formula & system & functional & remark & result \\
\hline
OH-terminated α-cristobalite SiO$_{2}$(101) with 4.9 OH nm⁻² as single silanols & reaction O-SiH(NMe2)2* + OH → O-SiH(NMe2)(OH)* + NMe2 (ligand's substitution by a radical; following O-H* + SiH(NMe2)3 → O-SiH(NMe2)2* + HNMe2; the grafted Si is bonded to one O of the surface), slab area 1.63 nm² per cell & HSE06-D3(BJ)//r2SCAN+rVV10 & - & computed gap of the thin slab with its surface states (before the step) 5.27 eV; highest occupied level of the slab (before the step, relative to vacuum) -6.13 eV; lowest unoccupied level of the slab (before the step, relative to vacuum) -0.86 eV; computed gap of the thin slab with its surface states (at the transition state) 3.69 eV; computed gap of the thin slab with its surface states (after the step, with any gaseous product gone) 5.85 eV; highest occupied level of the slab (after the step, with any gaseous product gone, relative to vacuum) -6.84 eV \\
H-terminated Si(100)-(2×1) (one H per dimer atom) & etch step (*Si)2(*SiH)CH + H(g) → (*Si)(*SiH)CH2 + *Si• (H• breaking the C-Si back bond, from the C side; C in place of the reacting Si atom), supercell cross-section 1.18 nm² & HSE06-D3(BJ)//r2SCAN+rVV10 & its k-points omit Γ, so the gap may be too wide & computed gap of the thin slab with its surface states (before the step) 2.08 eV; highest occupied level of the slab (before the step, relative to vacuum) -5.45 eV; lowest unoccupied level of the slab (before the step, relative to vacuum) -3.37 eV; computed gap of the thin slab with its surface states (after the step, with any gaseous product gone) 1.27 eV; highest occupied level of the slab (after the step, with any gaseous product gone, relative to vacuum) -4.84 eV; lowest unoccupied level of the slab (after the step, with any gaseous product gone, relative to vacuum) -3.57 eV \\
diamond(111), with one F on each top C atom & etch step (*C)3CF + HF(g) → (*C)2CF2 + *CH (HF breaking the C-C back bond), 0.88 nm² cell & r2SCAN+rVV10 & its k-points omit Γ, so the gap may be too wide & computed gap of the thin slab with its surface states (before the step) 3.08 eV; computed gap of the thin slab with its surface states (at the transition state) 2.40 eV; computed gap of the thin slab with its surface states (with the products adsorbed) 3.01 eV \\
pristine (10$\bar{1}$0) facet of β-phase Si$_{3}$N$_{4}$ & etch step ClF3(g) → ClF2 (on 2 N) + F (on 1 Si), with the surface's N-Si and N-Si parted (ClF3 breaking its Cl-F bond), supercell cross-section 1.32 nm² & HSE06-D3(BJ)//r2SCAN+rVV10 & - & computed gap of the thin slab with its surface states (before the step) 2.74 eV; highest occupied level of the slab (before the step, relative to vacuum) -5.70 eV; lowest unoccupied level of the slab (before the step, relative to vacuum) -2.96 eV; computed gap of the thin slab with its surface states (with the products adsorbed) 2.94 eV \\
Ge(110), with one H on each top Ge atom & etch step (*Ge)(*GeH)GeI2 + HI(g) → (*Ge)GeI3 + *GeH2 (HI breaking the Ge-Ge chain bond; once the site has reacted with 1 HI), 1.36 nm² cell & HSE06-D3(BJ)//r2SCAN+rVV10 & its k-points omit Γ, so the gap may be too wide & computed gap of the thin slab with its surface states (before the step) 1.46 eV; highest occupied level of the slab (before the step, relative to vacuum) -5.58 eV; lowest unoccupied level of the slab (before the step, relative to vacuum) -4.13 eV \\
Si$_{0.5}$Ge$_{0.5}$(100)-(2×1):H (one H per dimer atom) & etch step (*Si)GeH3 → *SiH + GeH2(g) (GeH2 leaving; once the site has reacted with 2 H2), Ge–H = 1.53/1.53/1.54 Å and Ge–Si = 2.40 Å at the reacting Ge before scission of its 1.53 and 2.40 Å bonds, 1.22 nm² supercell & HSE06-D3(BJ)//r2SCAN+rVV10 & its k-points omit Γ, so the gap may be too wide; may include the relief of strain in an etched pit; one random arrangement of the alloy & computed gap of the thin slab with its surface states (after the step, with any gaseous product gone) 2.23 eV; highest occupied level of the slab (after the step, with any gaseous product gone, relative to vacuum) -5.31 eV; lowest unoccupied level of the slab (after the step, with any gaseous product gone, relative to vacuum) -3.07 eV \\
(10$\bar{1}$0) surface of AlN with one OH bonded to each outermost aluminum atom and one H to each outermost nitrogen atom & etch step *Al + *NH + HF(g) + HF(g) → *Al-F + *NH-H + HF(g) (HF splitting its H-F bond over Al and NH, with a second HF as the proton's relay), supercell cross-section 0.93 nm² & HSE06-D3(BJ)//r2SCAN+rVV10 & the surface is metastable, as it has a lower form & computed gap of the thin slab with its surface states (before the step) 5.85 eV; highest occupied level of the slab (before the step, relative to vacuum) -7.55 eV; lowest unoccupied level of the slab (before the step, relative to vacuum) -1.69 eV \\
fluorinated cubic bixbyite Y$_{2}$O$_{3}$(111) with F density 9.3 nm⁻² & etch step *YF3 + *O + HF(g) + H2O(g) → *YF3-F + *O-H + H2O(g) (HF splitting its H-F bond over YF3 and O, with H2O as the proton's relay), supercell cross-section 1.94 nm² & HSE06-D3(BJ)//r2SCAN+rVV10 & one edge is a state of the slab's back; the surface has many forms, and lower ones may exist & computed gap of the thin slab with its surface states (before the step) 4.44 eV; highest occupied level of the slab (before the step, relative to vacuum) -6.30 eV; lowest unoccupied level of the slab (before the step, relative to vacuum) -1.87 eV; computed gap of the thin slab with its surface states (at the transition state) 4.42 eV; computed gap of the thin slab with its surface states (after the step, with any gaseous product gone) 4.43 eV; highest occupied level of the slab (after the step, with any gaseous product gone, relative to vacuum) -6.83 eV \\
hydroxylated monoclinic ZrO2(-111), with 4.5 bridging OH per nm² & reaction O-H* + O-Zr(NEt2)3* → (O)2Zr(NEt2)2* + HNEt2 (later ligand exchange; following O-H* + Zr(NEt2)4 → O-Zr(NEt2)3* + HNEt2; the grafted Zr is bonded to two O of the surface), 1.33 nm² cell & HSE06-D3(BJ)//r2SCAN+rVV10 & - & computed gap of the thin slab with its surface states (before the step) 3.96 eV; highest occupied level of the slab (before the step, relative to vacuum) -5.31 eV; lowest unoccupied level of the slab (before the step, relative to vacuum) -1.35 eV; computed gap of the thin slab with its surface states (at the transition state) 4.00 eV \\